Task: estimate the HSE06 ΔSCF on r2SCAN+rVV10 geometries result for a C atom (in C3H6O2; bonded to 2 O and C, and to C of the surface) of reacted EtCOOH (turned into C4H9O2 (with CH3 from the slab, on Si)) on trimethylsilylated α-cristobalite SiO2(101) (2.4 OSiMe3/nm², 2.4 OH/nm²) (coverage 0.61 per nm²) (remark: not checked against measurements; one of several forms of this termination; other products may be lower).
Answer: core-level C 1s binding-energy shift (relative to C bonded to 2 O and C in gaseous EtCOOH) -2.49 eV